Simulation summary

TiNb2 in P-3m1, #164 by r2SCAN+rVV10 → net spin moment 0.00 Bohr magnetons per atom
Ir2HfGa in I4/mmm by DFT-PBEsol → net spin moment 0.00 Bohr magnetons per atom
Zr4Mo3Tc5 in P-6m2, #187 by DFT-r2SCAN → net spin moment 0.00 Bohr magnetons per atom
In2AsTe in R-3m, #166 by DFT-r2SCAN → net spin moment 0.00 Bohr magnetons per atom
ternary skutterudite Ge3Ir2Se3 in R-3, #148 by r2SCAN+rVV10 → net spin moment 0.00 Bohr magnetons per atom
Zn2Mn2GeO8 in C2/m, #12 by DFT-r2SCAN → net spin moment 0.00 Bohr magnetons per atom
Zr4BN3 in Pm-3m, #221 by DFT-r2SCAN → net spin moment 0.00 Bohr magnetons per atom
CaMg2Hg6 in P-3m1, #164 by DFT-PBEsol → net spin moment 0.00 Bohr magnetons per atom